formula & space group & case & functional & result \\
\hline
monoclinic Au$_{2}$Na$_{2}$Rb$_{2}$SbP & #6 & - & HSE06 & lowest photon energy hν with α ≥ 10 μm⁻¹ 1.837 eV; optical reflectance for 589 nm light 34.28 %; refractive index at 589 nm 3.641; imaginary part of the refractive index at 589 nm 0.788; refractive index at 193 nm 1.095; imaginary part of the refractive index at 193 nm 1.546 \\
Ir7Ni3 & C2/m & - & SevenNet-0 (machine-learned potential) & Hill shear modulus 75.19 GPa; Young's modulus E in the Hill approximation 208.4 GPa; Hill-averaged Poisson ratio 0.386; polycrystalline longitudinal elastic wave velocity v$_{l}$ 4.662 km/s; polycrystalline transverse sound velocity 2.007 km/s; Debye temperature Θ$_{D}$ from the average sound velocity 283.3 K \\
monoclinic BiCdP & #5 & - & r²SCAN & formation energy 0.01 eV atom⁻¹ \\
β-acetonitrile (C$_{2}$H$_{3}$N) & - & at 2 GPa & HSE12 & electron effective mass m* 1.01 m0 \\
monoclinic PdSBr & #12 & - & evGW0@r2SCAN & calculated E$_{g}$ 1.84 eV \\
tetragonal Cr$_{2}$Sc$_{2}$Sr$_{3}$As$_{2}$O$_{5}$ & #139 & - & PBEsol & mass per unit volume 5.126 g/cm3; mean nearest-neighbour (NN) spacing 2.280 Å; unit-cell parameter a 4.054 Å; c lattice constant 27.07 Å; mean first-shell distance ⟨R⟩ for the Sr site 2.790 Å \\
orthorhombic zinc metasilicate & #62 & - & PBEsol & electron effective mass m* 0.32 m0 \\
orthorhombic CdMgGe$_{2}$O$_{4}$ & #25 & - & HSE06+D3 & calculated E$_{g}$ 1.13 eV \\